atomically adsorbed iodine on N(CH3)2-covered Mo3Si(110) (Si-terminated, initial N(CH3)2 coverage 3.7/nm²), A = 1.35 nm² by rev-vdW-DF2 (remark: the search may have missed a lower arrangement of the layer) → shortest bond from adsorbate I to surface Mo 2.86 Å